{"compound": "amorphous SiO2 with 4.1 OH per nm²", "system": "SnCl4 adsorbed, 1.45 nm² cell", "method": "r2SCAN+rVV10", "remark": "one patch of a glass that a learned potential made; the slab has a lower form", "closest Cl···H contact, Cl of the molecule to H of the surface [Å]": 2.41, "net molecular charge in the adsorbed state (Bader partitioning) [e]": 0.02}
{"compound": "a-Si₃N₄ with 4.3 NH₂/nm² and 4.3 NH/nm²", "system": "MoCl5 adsorbed on a full inhibitor layer of butanoic acid (bound by nPrCOOH + NH2* → C4H7O2* + NH3; 4.3 per nm²), less one molecule per cell,, A = 1.16 nm² per cell", "method": "r2SCAN+rVV10", "remark": "one patch of a glass that a learned potential made; the slab has a lower form", "closest Cl···H contact, Cl of the molecule to H of the surface [Å]": 2.45, "minimum Mo(molecule)–O(inhibitor) distance [Å]": 2.12, "height of the precursor Mo atom above the topmost heavy atom of the undisturbed layer [Å]": -0.1, "net molecular charge in the adsorbed state (Bader partitioning) [e]": -0.12}
{"compound": "amorphous Al₂O₃ with 7.2×10¹⁴ OH/cm²", "system": "WCl5 adsorbed on a full inhibitor layer of (dimethylamino)trimethylsilane (bound by SiMe3(NMe2) + H* → SiC3H9* + C2H7N; 2.7 per nm²), less one molecule per cell,, A = 1.11 nm² per cell", "method": "r2SCAN+rVV10", "remark": "one patch of a glass that a learned potential made; the slab has a lower form", "closest Cl···H contact, Cl of the molecule to H of the surface [Å]": 2.12, "closest W···O contact, W of the molecule to O of the surface [Å]": 2.10, "height of the precursor W atom above the topmost heavy atom of the undisturbed layer [Å]": -1.2, "net molecular charge in the adsorbed state (Bader partitioning) [e]": -0.17}